Computed values

formula & system & functional & remark & result \\
\hline
yttrium at the coincidence-lattice interface of molybdenum (110) with the aluminum-terminated (0001) face of α-phase Al₂O₃ & 1 solute per 0.77 nm², 11:4 surface unit cell match, twist angle 7.1°, Al₂O₃ strain 2.4% and -3.9% & PBEsol & the same calculation in r2SCAN missed its lab check; an idealized interface, with no sites tried inside the Al2O3; the cell's two interfaces act on each other across the thin layer & Rice-Wang change in cleavage work per impurity atom (negative when embrittling), impurity left on the Mo side of the cleaved interface -0.22 eV \\
germanium at the coincidence-lattice interface of rhodium (111) with the aluminum-terminated (0001) face of α-phase Al₂O₃ & 1 solute per 0.75 nm², 3:1 surface unit cell match, twist angle 30°, Al₂O₃ strain -2.2% and -2.2% & PBEsol & the same calculation in r2SCAN missed its lab check; an idealized interface, with no sites tried inside the Al2O3; the cell's two interfaces act on each other across the thin layer & Rice-Wang change in cleavage work per impurity atom (negative when embrittling), impurity left on the Rh side of the cleaved interface -0.65 eV \\
Ni at the coincidence boundary between Ru (0001) and WC-prototype TaN (0001) terminated by N & 1 solute per 1.01 nm², 16:13 surface unit cell match, twist angle 13.9°, TaN strain 2.2% and 2.2% & RPBE & the same calculation in r2SCAN missed its lab check; an idealized interface, with no sites tried inside the TaN; the fracture surfaces are metastable & Rice-Wang change in cleavage work per impurity atom (negative when embrittling), impurity left on the Ru side of the cleaved interface 0.11 eV \\
S segregant at the Σ3 (112)[1-10] STGB in bcc W & solute coverage of one atom per 0.74 nm² & RPBE & only its sign in r2SCAN was checked against measurements & Rice-Wang ΔW_sep per solute, no solute migration to a better surface site after cleavage (< 0 embrittling) -3.43 eV \\
Zn segregant at the Σ11 (332)[1-10] STGB in fcc Cu & solute coverage of one atom per 1.20 nm² & PBEsol & only its sign in r2SCAN was checked against measurements & Rice-Wang ΔW_sep per solute, no solute migration to a better surface site after cleavage (< 0 embrittling) -0.12 eV \\
fcc Ir Σ3(112)[1-10] symmetrical tilt grain boundary with Ru solute & solute coverage of one atom per 0.72 nm² & PBEsol & only its sign in r2SCAN was checked against measurements & Rice-Wang strengthening energy per solute atom (positive = strengthening, negative = embrittling), solute in its most stable site on either fracture surface -0.05 eV \\
Zr on the Al site at the (112)[1-10] symmetric tilt grain boundary in θ-CuAl₂ & solute coverage of one atom per 0.83 nm² & PBEsol & not checked against measurements; the fracture surfaces are metastable & Rice-Wang strengthening energy per solute atom (positive = strengthening, negative = embrittling), solute in its most stable site on either fracture surface 0.30 eV \\
selenium solute at the Σ5 (210)[001] coincidence-site-lattice symmetric tilt boundary in bcc molybdenum & solute coverage of one atom per 0.89 nm² & RPBE & only its sign in r2SCAN was checked against measurements & Rice-Wang ΔW_sep per solute, no solute migration to a better surface site after cleavage (< 0 embrittling) -2.49 eV \\
interstitial hydrogen at the metastable variant of the coincidence interface of θ-phase CuAl₂(001) with Al termination and TaN(0001) with the WC structure and Ta termination & 1 solute per 1.08 nm², 3:15 surface unit cell match, twist angle 15°, TaN strain 0.1% and -3.7% & PBEsol & the same calculation in r2SCAN missed its lab check; an idealized interface, with no sites tried inside the TaN; the clean interface may be only metastable; the fracture surfaces are metastable; the conductor would break within itself first & Rice-Wang change in work of separation per solute atom, solute on the CuAl₂ fracture surface (negative if embrittling) -0.25 eV \\
Nb segregant at the Ta-terminated Cu(111)/WC-type TaN(0001) coincidence interface & 1 solute per 0.66 nm², 4:3 surface unit cell match, twist angle 30°, TaN strain -0.6% and -0.6% & r2SCAN & this method missed its lab check; an idealized interface, with no sites tried inside the TaN; the host has moments that may be an artifact; the conductor would break within itself first & Rice-Wang change in cleavage work per impurity atom (negative when embrittling), impurity left on the Cu side of the cleaved interface 0.71 eV; change in ideal work of separation per area, solute remaining on the Cu surface 0.17 J/m^2 \\
Sn at the metal/ceramic-type coincidence boundary joining Ir(111) to the Si-terminated (111) face of 3C-SiC & 1 solute per 0.77 nm², 4:3 surface unit cell match, twist angle 30°, SiC strain 1.9% and 1.9% & r2SCAN & this method missed its lab check; an idealized interface, with no sites tried inside the SiC; the conductor would break within itself first; includes a transfer of charge that parted faces wouldn't have & Rice-Wang change in work of separation per solute atom, solute on the SiC fracture surface (negative if embrittling) -1.17 eV; change in interfacial work of separation ΔW_sep per area, solute on the SiC side after fracture -0.24 J/m^2 \\
Ru occupying Si sites at the (211) twin boundary of C11b WSi₂ & solute coverage of one atom per 0.85 nm² & RPBE & not checked against measurements & Rice-Wang ΔW_sep per solute, no solute migration to a better surface site after cleavage (< 0 embrittling) 1.35 eV \\